First-principles data

Task: estimate the r2SCAN+D3(BJ) result for Ag<sub>2</sub>HgGeS<sub>2</sub>Se<sub>2</sub> [Fmm2, #42].
Answer: computed lowest direct band-gap energy E<sub>dir</sub> 0.221 eV

Q: What does HSE06 give for Zr<sub>2</sub>TiSn<sub>2</sub>Se<sub>10</sub> [P3m1, #156]?
A: The computed lowest direct band-gap energy E<sub>dir</sub> is 1.062 eV.